{"formula": "NbGa₃", "sg": "I4/mmm", "case": "dilute Y dopant", "xc": "r²SCAN", "solution energy of Y on the Nb site [eV]": -1.29, "heat of solution of yttrium on the niobium sublattice at the solubility limit [eV]": 1.07, "volume change per Y atom substituting for Nb [Å3]": 12.0, "solute–vacancy binding energy of Y substituting for Nb [eV]": -0.22}